A platinum-on-silicon substitution in alpha-quartz silicon dioxide (charge 0, spin 1, about C2 symmetry, nucleus: Pt with 4 O at 1.87 to 1.89 Å, part of the defect and with the most spin) was studied in DD-PBE0 on HSE06 geometries (remark: transition-metal guests' couplings missed their lab check; much of the isotropic part may be the PAW potential's error; the orbital term is left out, and may be large), where its ¹⁹⁵Pt isotropic hyperfine constant equals -765 MHz.

Pt on Si's site next to interstitial O in diamond cubic Si in Fd-3m (charge +1, spin 1/2, about Cs symmetry, nucleus: Pt with 4 Si at 2.33 to 2.37 Å, part of the defect and with the most spin) was studied in HSE06 (remark: transition-metal guests' couplings missed their lab check; probably depends on the cell's size; much of the isotropic part may be the PAW potential's error; the orbital term is left out, and may be large), where its ¹⁹⁵Pt isotropic hyperfine constant equals -357 MHz.

A platinum interstitial defect in β-silicon nitride (charge -1, spin 1/2, about C3h symmetry, nucleus: Pt with 9 N at 2.55 to 2.93 Å and 3 Si at 2.58 Å, part of the defect and with the most spin) was studied in DD-PBE0 on HSE06 geometries (remark: transition-metal guests' couplings missed their lab check; this charge is never the stable one; much of the isotropic part may be the PAW potential's error; the orbital term is left out, and may be large), where its ¹⁹⁵Pt isotropic hyperfine constant equals 26348 MHz.

A platinum-on-gallium substitution in IGZO in P2/m, #10 (Ga and Zn ordered in rows, charge 0, spin 1/2, about Cs symmetry, nucleus: Pt with 5 O at 2.02 to 2.18 Å, part of the defect and with the most spin) was studied in HSE06 (remark: transition-metal guests' couplings missed their lab check; much of the isotropic part may be the PAW potential's error; the orbital term is left out, and may be large), where its ¹⁹⁵Pt isotropic hyperfine constant equals 1032 MHz.